Computed values

Crystal & Symmetry & Case & measured & Theory & Remark & Calculated minimum direct band gap [eV] \\
\hline
ZnPbSSe & No. 156 & at 1.5 GPa & - & HSE06@PBE & - & 2.026 \\
beta-tin nitride & - & - & Sn3N4 (γ, spinel, Fd-3m): band gap = 1.6 eV (direct, approximate) & DFT-PBE & - & 0.278 \\
K2CdZnAs2 & P-6m2 & - & - & DFT-r2SCAN & doubtful: the gap is so narrow that the bands may be crossed or inverted & 0.062 \\
KScSTe & No. 160 & -0.75% uniaxial strain along [11-20] & - & DFT-PBE & - & 1.254 \\
MgZnHf2O6 & No. 146 & - & - & GW (G₀W₀@PBE) & - & 5.625 \\
HfZrTi2O8 & I-4 & +1% biaxial strain in the (001) plane & - & DFT-PBE & - & 3.195 \\
ScCu3In2O6 & No. 12 & - & - & DFT-PBEsol & - & 1.101 \\
lithium hydroxide & No. 129 & +0.75% uniaxial strain along [100] & - & HSE06@PBE & - & 6.126 \\
rock salt lithium bromide & - & +1.8% shear strain between [001] and [110] & unstrained LiBr (Fm-3m): band gap = 7.9 eV & HSE06@PBE & - & 5.958 \\
SrAl2ZrO6 & No. 121 & - & - & DFT-PBEsol & - & 2.851 \\
Y2Se2Te & I-4m2 & - & - & GW (G₀W₀@PBE) & - & 1.589 \\
RbSbF6 & R-3 & on the lattice of RbAsF6 & - & DFT-PBEsol & - & 5.184 \\
Al2Zr2O7 & No. 12 & at 12 GPa & - & HSE06@PBE & - & 5.413 \\
rock salt zinc oxide & No. 225 & - & ZnO (P63mc): band gap = 3.2 eV (bulk) & GW (G₀W₀@PBE) & - & 3.451 \\
cesium hexabromoselenate & No. 225 & -1% biaxial strain in the (001) plane & - & HSE06@PBE & - & 2.845 \\
InGaS2 & No. 160 & - & - & HSE06@PBE & - & 1.712 \\